First-principles data

## YPd5Si in P4/mmm
rMS-RPBEl results
density of states within about 0.4 eV of the Fermi level: 0.178 states/eV per atom

## Ca₆ZnAl in C2/m, neutral Ca vacancy (VCa) (13-fold site), periodic cell with 32 atoms
DFT (PBEsol) results
density of states within about 0.4 eV of the Fermi level: 0.906 states/eV per atom